c-Ge (Fd-3m) at a substitutional Bi doping level of 2.0×10²⁰ cm⁻³ (atomic fraction 0.463%) (periodic dopants in the neutral charge state, undoped r2SCAN lattice vectors, spin-orbit effects omitted, bottom of the conduction band taken at L) was studied in LAK on r²SCAN geometries (remark: not checked against measurements), where its band velocity relative to the undoped band's (corrected for the array's band folding, at the Fermi surface) equals 0.94, its spectral weight kept by the unfolded band (at the Fermi surface) equals 87 %, its share of the band on Bi (at the Fermi surface) equals 3.5 % and its share of the band on the replaced atom before doping (at the Fermi surface) equals 0.5 %.

Within LAK on r²SCAN geometries, heavily doped GaAs (F-43m) with 3.7% substitution of Ga by Cd ([Cd] = 8.1×10²⁰ cm⁻³) (periodic neutral impurities, r2SCAN lattice of the undoped host, spin-orbit coupling neglected) (remark: not checked against measurements) is found to have a band velocity relative to the undoped band's (corrected for the array's band folding, at the Fermi surface) of 0.96, a spectral weight kept by the unfolded band (at the Fermi surface) of 81 %, a share of the band on Cd (at the Fermi surface) of 5.8 % and a share of the band on the replaced atom before doping (at the Fermi surface) of 1.1 %.

P63mc ZnO containing 1.2×10²¹ cm⁻³ of Ta_Zn substitutional defects (2.78% of Zn sites) (without spin-orbit coupling, r2SCAN cell size and shape kept as before doping, periodically spaced neutral dopants, local point group 3m) was studied in r2SCAN (remark: not checked against measurements; its carriers are neither clearly free nor bound), where its band velocity relative to the undoped band's (corrected for the array's band folding, conduction band, at the level that one electron per dopant would reach) equals 0.81, its spectral weight kept by the unfolded band (conduction band, at the level that one electron per dopant would reach) equals 63 %, its share of the band on Ta (conduction band, at the level that one electron per dopant would reach) equals 2.5 % and its share of the band on the replaced atom before doping (conduction band, at the level that one electron per dopant would reach) equals 1.2 %.

GaN in the P63mc structure containing 9.2×10²⁰ tellurium impurities per cubic centimeter on 2.08% of the nitrogen lattice positions (periodic neutral impurities, r2SCAN lattice of the undoped host, spin-orbit coupling neglected) was studied in LAK on r²SCAN geometries (remark: not checked against measurements), where its band velocity relative to the undoped band's (corrected for the array's band folding, at the Fermi surface) equals 0.97, its spectral weight kept by the unfolded band (at the Fermi surface) equals 88 %, its share of the band on Te (at the Fermi surface) equals 0.6 % and its share of the band on the replaced atom before doping (at the Fermi surface) equals 1.3 %.

InGaZnO4 (R3m) with Si on 11.1% of the Ga sites (1.4×10²¹ cm⁻³) (crystal with Ga and Zn in separate layers, periodic array of neutral dopants, at the undoped r2SCAN lattice, no spin-orbit coupling) was studied in TASK on r²SCAN geometries (remark: not checked against measurements), where its band velocity relative to the undoped band's (corrected for the array's band folding, at the Fermi surface) equals 0.99, its spectral weight kept by the unfolded band (at the Fermi surface) equals 98 %, its share of the band on Si (at the Fermi surface) equals 0.9 % and its share of the band on the replaced atom before doping (at the Fermi surface) equals 2.1 %.

Within HSE06 on r²SCAN geometries, W-doped InGaZnO4 (R3m, 25% of In sites substituted, 3.1×10²¹ cm⁻³) (non-SOC calculation, crystal with distinct Ga and Zn layers, ordered array of charge-neutral dopants, undoped lattice constants from r2SCAN) (remark: not checked against measurements; dopant states pin the Fermi level, so the carrier count is an estimate) is found to have a band velocity relative to the undoped band's (corrected for the array's band folding, conduction band, at the level that one electron per dopant would reach) of 0.97, a spectral weight kept by the unfolded band (conduction band, at the level that one electron per dopant would reach) of 94 %, a share of the band on W (conduction band, at the level that one electron per dopant would reach) of 2.7 % and a share of the band on the replaced atom before doping (conduction band, at the level that one electron per dopant would reach) of 5.7 %.

Within HSE06 on r²SCAN geometries, c-Si (Fd-3m) at a substitutional B doping level of 3.9×10²⁰ cm⁻³ (atomic fraction 0.781%) (periodic neutral impurities, r2SCAN lattice of the undoped host, spin-orbit coupling neglected) (remark: not checked against measurements) is found to have a band velocity relative to the undoped band's (corrected for the array's band folding, at the Fermi surface) of 1, a spectral weight kept by the unfolded band (at the Fermi surface) of 99 %, a share of the band on B (at the Fermi surface) of 1.3 % and a share of the band on the replaced atom before doping (at the Fermi surface) of 0.8 %.

Within r2SCAN, Cl-doped SnO2 (P42/mnm, 2.08% of O sites substituted, 1.1×10²¹ cm⁻³) (neutral dopants in a periodic supercell, undoped r2SCAN lattice parameters, C2v site symmetry, without SOC) (remark: not checked against measurements; another form is close in energy, and other methods may prefer it) is found to have a band velocity relative to the undoped band's (corrected for the array's band folding, at the Fermi surface) of 1, a spectral weight kept by the unfolded band (at the Fermi surface) of 97 %, a share of the band on Cl (at the Fermi surface) of 1.4 % and a share of the band on the replaced atom before doping (at the Fermi surface) of 1.0 %.

ZnO (P63mc) with Y on 6.25% of the Zn sites (2.6×10²¹ cm⁻³) (periodic array of neutral dopants, at the undoped r2SCAN lattice, no spin-orbit coupling) was studied in LAK on r²SCAN geometries (remark: not checked against measurements), where its band velocity relative to the undoped band's (corrected for the array's band folding, at the Fermi surface) equals 1, its spectral weight kept by the unfolded band (at the Fermi surface) equals 93 %, its share of the band on Y (at the Fermi surface) equals 3.6 % and its share of the band on the replaced atom before doping (at the Fermi surface) equals 2.7 %.

Si (Fd-3m) with Bi on 1.85% of the Si sites (9.2×10²⁰ cm⁻³) (periodic array of neutral dopants, at the undoped r2SCAN lattice, no spin-orbit coupling) was studied in r2SCAN (remark: not checked against measurements), where its band velocity relative to the undoped band's (corrected for the array's band folding, at the Fermi surface) equals 0.99, its spectral weight kept by the unfolded band (at the Fermi surface) equals 94 %, its share of the band on Bi (at the Fermi surface) equals 5.2 % and its share of the band on the replaced atom before doping (at the Fermi surface) equals 1.9 %.

c-Si (Fd-3m) at a substitutional Bi doping level of 7.7×10²⁰ cm⁻³ (atomic fraction 1.56%) (periodic neutral impurities, r2SCAN lattice of the undoped host, spin-orbit coupling neglected) was studied in r2SCAN (remark: not checked against measurements), where its band velocity relative to the undoped band's (corrected for the array's band folding, at the Fermi surface) equals 1, its spectral weight kept by the unfolded band (at the Fermi surface) equals 74 %, its share of the band on Bi (at the Fermi surface) equals 7.2 % and its share of the band on the replaced atom before doping (at the Fermi surface) equals 1.6 %.

cubic SiC (3C, F-43m) with 3.7% of the carbon atoms replaced by bismuth (1.8×10²¹ cm⁻³) (periodic neutral impurities, r2SCAN lattice of the undoped host, spin-orbit coupling neglected) was studied in r2SCAN (remark: not checked against measurements), where its band velocity relative to the undoped band's (corrected for the array's band folding, at the Fermi surface) equals 1.02, its spectral weight kept by the unfolded band (at the Fermi surface) equals 73 %, its share of the band on Bi (at the Fermi surface) equals 5.2 % and its share of the band on the replaced atom before doping (at the Fermi surface) equals 1.1 %.

InP (F-43m) with a substitutional silicon concentration of 1.2×10²¹ cm⁻³ (6.25% of the indium sublattice) (ordered doping with neutral centers, lattice parameters constrained to undoped r2SCAN+rVV10 values, excluding spin-orbit coupling) was studied in TASK on r²SCAN geometries (remark: not checked against measurements), where its band velocity relative to the undoped band's (corrected for the array's band folding, at the Fermi surface) equals 0.95, its spectral weight kept by the unfolded band (at the Fermi surface) equals 75 %, its share of the band on Si (at the Fermi surface) equals 7.8 % and its share of the band on the replaced atom before doping (at the Fermi surface) equals 3.3 %.

cubic SiC (3C, F-43m) doped with 4.5×10²⁰ cm⁻³ Ga (0.926% of the Si sites) (periodic neutral impurities, r2SCAN lattice of the undoped host, spin-orbit coupling neglected) was studied in TASK on r²SCAN geometries (remark: not checked against measurements), where its band velocity relative to the undoped band's (corrected for the array's band folding, at the Fermi surface) equals 0.91, its spectral weight kept by the unfolded band (at the Fermi surface) equals 72 %, its share of the band on Ga (at the Fermi surface) equals 3.6 % and its share of the band on the replaced atom before doping (at the Fermi surface) equals 0.2 %.

Ia-3 In2O3 with 9.5×10²⁰ Y atoms/cm³ occupying 3.12% of the In positions (neutral dopant in a periodic supercell, site coordinated by 6 O, undoped r2SCAN lattice parameters, site symmetry 2, without SOC) was studied in HSE06 on r²SCAN geometries (remark: not checked against measurements; another form is close in energy, and other methods may prefer it), where its band velocity relative to the undoped band's (corrected for the array's band folding, conduction band, at the level that one electron per dopant would reach) equals 0.98, its spectral weight kept by the unfolded band (conduction band, at the level that one electron per dopant would reach) equals 97 %, its share of the band on Y (conduction band, at the level that one electron per dopant would reach) equals 0.6 % and its share of the band on the replaced atom before doping (conduction band, at the level that one electron per dopant would reach) equals 1.6 %.

Within LAK on r²SCAN geometries, heavily B-doped Si3Ge (P-4m2) with 1.56% substitution on the Ge sublattice (1.9×10²⁰ cm⁻³) (chemically ordered alloy, periodic neutral impurities, r2SCAN lattice of the undoped host, spin-orbit coupling neglected) (remark: not checked against measurements) is found to have a band velocity relative to the undoped band's (corrected for the array's band folding, at the Fermi surface) of 0.99, a spectral weight kept by the unfolded band (at the Fermi surface) of 97 %, a share of the band on B (at the Fermi surface) of 0.8 % and a share of the band on the replaced atom before doping (at the Fermi surface) of 0.5 %.

heavily doped GaAs (F-43m) with 3.7% substitution of Ga by Be ([Be] = 8.1×10²⁰ cm⁻³) (periodic neutral impurities, r2SCAN lattice of the undoped host, spin-orbit coupling neglected) was studied in r2SCAN (remark: not checked against measurements), where its band velocity relative to the undoped band's (corrected for the array's band folding, at the Fermi surface) equals 0.99, its spectral weight kept by the unfolded band (at the Fermi surface) equals 99 %, its share of the band on Be (at the Fermi surface) equals 0.8 % and its share of the band on the replaced atom before doping (at the Fermi surface) equals 1.0 %.

Within TASK on r²SCAN geometries, N-doped 4H-SiC (P6₃mc, 0.781% of C sites substituted, 3.8×10²⁰ cm⁻³) (charge-neutral periodic doping, hexagonal site bonded to 4 silicon atoms, cell fixed to the undoped r2SCAN lattice, dopant site symmetry 3m, no spin-orbit interaction) (remark: not checked against measurements; another form is close in energy, and other methods may prefer it) is found to have a band velocity relative to the undoped band's (corrected for the array's band folding, at the Fermi surface) of 0.96, a spectral weight kept by the unfolded band (at the Fermi surface) of 91 %, a share of the band on N (at the Fermi surface) of 1.0 % and a share of the band on the replaced atom before doping (at the Fermi surface) of 0.2 %.

Within HSE06 on r²SCAN geometries, heavily doped InAs (F-43m) with 3.7% substitution of As by Ge ([Ge] = 6.6×10²⁰ cm⁻³) (ordered doping with neutral centers, lattice parameters constrained to undoped r2SCAN+rVV10 values, excluding spin-orbit coupling) (remark: not checked against measurements) is found to have a band velocity relative to the undoped band's (corrected for the array's band folding, at the Fermi surface) of 1.01, a spectral weight kept by the unfolded band (at the Fermi surface) of 83 %, a share of the band on Ge (at the Fermi surface) of 10 % and a share of the band on the replaced atom before doping (at the Fermi surface) of 2.7 %.

Within TASK on r²SCAN geometries, SnO2 (P42/mnm) with P on 4.17% of the Sn sites (1.1×10²¹ cm⁻³) (periodic array of neutral dopants, at the undoped r2SCAN lattice, no spin-orbit coupling) (remark: not checked against measurements) is found to have a band velocity relative to the undoped band's (corrected for the array's band folding, at the Fermi surface) of 1.01, a spectral weight kept by the unfolded band (at the Fermi surface) of 96 %, a share of the band on P (at the Fermi surface) of 2.6 % and a share of the band on the replaced atom before doping (at the Fermi surface) of 2.3 %.

Within TASK on r²SCAN geometries, heavily doped InAs (F-43m) with 3.7% substitution of As by Se ([Se] = 6.6×10²⁰ cm⁻³) (ordered doping with neutral centers, lattice parameters constrained to undoped r2SCAN+rVV10 values, excluding spin-orbit coupling) (remark: not checked against measurements) is found to have a band velocity relative to the undoped band's (corrected for the array's band folding, at the Fermi surface) of 0.98, a spectral weight kept by the unfolded band (at the Fermi surface) of 94 %, a share of the band on Se (at the Fermi surface) of 2.7 % and a share of the band on the replaced atom before doping (at the Fermi surface) of 1.6 %.

Within r2SCAN, ZnO (P63mc) with Sb on 2.08% of the Zn sites (8.8×10²⁰ cm⁻³) (periodic array of neutral dopants, at the undoped r2SCAN lattice, site symmetry 3m, no spin-orbit coupling) (remark: not checked against measurements; another form is close in energy, and other methods may prefer it) is found to have a band velocity relative to the undoped band's (corrected for the array's band folding, at the Fermi surface) of 0.91, a spectral weight kept by the unfolded band (at the Fermi surface) of 84 %, a share of the band on Sb (at the Fermi surface) of 3.7 % and a share of the band on the replaced atom before doping (at the Fermi surface) of 0.9 %.

Within r2SCAN, Al-doped 4H-SiC (P6₃mc, 1.3×10²¹ cm⁻³, 2.78% of C sites substituted) (periodic neutral impurity centers of 3m symmetry, pseudo-cubic site with a first shell of 4 Si, pristine r2SCAN lattice vectors, non-SOC calculation) (remark: not checked against measurements; another form is close in energy, and other methods may prefer it) is found to have a band velocity relative to the undoped band's (corrected for the array's band folding, valence band, at the level that one hole per dopant would reach) of 0.95, a spectral weight kept by the unfolded band (valence band, at the level that one hole per dopant would reach) of 75 %, a share of the band on Al (valence band, at the level that one hole per dopant would reach) of 0.3 % and a share of the band on the replaced atom before doping (valence band, at the level that one hole per dopant would reach) of 2.0 %.

Ge-doped SnO2 (P42/mnm, 4.17% of Sn sites substituted, 1.1×10²¹ cm⁻³) (periodic neutral impurities, r2SCAN lattice of the undoped host, spin-orbit coupling neglected) was studied in TASK on r²SCAN geometries (remark: not checked against measurements), where its band velocity relative to the undoped band's (corrected for the array's band folding, conduction band, at the level that one electron per dopant would reach) equals 1.01, its spectral weight kept by the unfolded band (conduction band, at the level that one electron per dopant would reach) equals 99 %, its share of the band on Ge (conduction band, at the level that one electron per dopant would reach) equals 2.6 % and its share of the band on the replaced atom before doping (conduction band, at the level that one electron per dopant would reach) equals 2.3 %.